Relaxed structures from a DFT study of the aqueous cleavage of the Ge-O bond of GeF3-OSiH3 (a cluster model of SiGe's oxide) by H2O2 (keeping its O-O bond); 3 further explicit waters

They can include metastable forms and fragments. Learned potentials proposed many of the starting structures.

The products' complex (3 F, 1 Ge, 11 H, 6 O and 1 Si atoms, singlet), relaxed in B3LYP-D4 in a continuum of water:
22
pbc="F F F"
F -2.196 1.604 2.725
Ge -1.54 0.483 1.539
F -3.066 -0.448 1.408
F -1.707 1.102 -0.104
O 0.688 -0.488 -1.689
Si -0.734 -0.83 -2.478
O -0.748 -1.055 2.112
O 0.652 -0.951 2.431
O 1.726 -2.028 0.317
O 1.195 2.011 -0.683
O 0.173 1.431 1.63
H -1.304 0.402 -3.074
H -0.406 -1.803 -3.546
H -1.715 -1.45 -1.556
H 0.848 0.43 -1.361
H 1.081 -1.405 1.63
H 1.432 -2.942 0.179
H 1.357 -1.518 -0.447
H 0.761 2.75 -1.141
H 2.14 2.238 -0.657
H 0.569 1.696 0.73
H 0.794 0.771 2.035

An intermediate (3 F, 1 Ge, 11 H, 6 O and 1 Si atoms, singlet), relaxed in B3LYP-D4 in a continuum of water:
22
pbc="F F F"
F 1.727 -0.382 -1.408
Ge 0 0.103 -1.288
F 0.217 1.636 -2.198
F -0.451 -0.844 -2.75
O -1.714 0.411 -0.755
Si -2.831 1.536 -1.217
O -1.502 -2.004 0.17
O -0.163 -1.653 -0.219
O 0.567 1.036 0.384
O 2.782 0.298 1.591
O 1.126 -1.865 1.917
H -4.11 1.161 -0.569
H -3.005 1.545 -2.69
H -2.43 2.893 -0.769
H -1.963 -1.14 0.006
H 0.389 -1.721 0.678
H 1.439 0.776 0.817
H -0.116 1.053 1.076
H 3.569 0.219 1.027
H 3.051 0.849 2.344
H 1.84 -1.184 1.899
H 1.576 -2.724 1.954

An intermediate (3 F, 1 Ge, 11 H, 6 O and 1 Si atoms, singlet), relaxed in B3LYP-D4 in a continuum of water:
22
pbc="F F F"
F -0.783 -0.644 3.224
Ge -0.334 -0.822 1.518
F 0.496 -2.405 1.921
F -1.198 0.766 1.176
O 1.212 -0.084 0.995
Si 2.76 -0.703 1.076
O -2.428 -0.151 -1.567
O -3.121 0.775 -0.707
O -1.458 -1.637 0.378
O 0.946 2.011 -0.721
O -0.466 1.157 -2.56
H 2.905 -1.896 0.211
H 3.123 -1.036 2.472
H 3.636 0.381 0.575
H -1.241 0.602 -2.17
H -2.456 0.947 0.005
H -2.093 -0.852 -0.931
H -1.249 -2.581 0.288
H 1.005 1.306 -0.028
H 0.521 2.772 -0.294
H 0.147 1.53 -1.752
H 0.077 0.564 -3.11
